| compound | case | method | remark | initial-state Be 1s binding-energy shift with respect to the Be_In defect with charge -1 [eV] | final-state component of the Be 1s CLS (vs. Be_In with q = -1) [eV] |
|---|---|---|---|---|---|
| InP | Be_In-V_P pair, charge 0, atom: Be with 3 P at 2.14 Å, part of the defect | r²SCAN ΔSCF | such values missed their lab check, which had only other elements; one k-point can split like atoms by about 0.3 eV; functionals differ on Be's initial-state shifts | 0.40 | 0.18 |